Simulation summary

We ran r2SCAN on O8Si3Ti (space group P3m1) and found that its formation enthalpy is -3.06 eV per atom.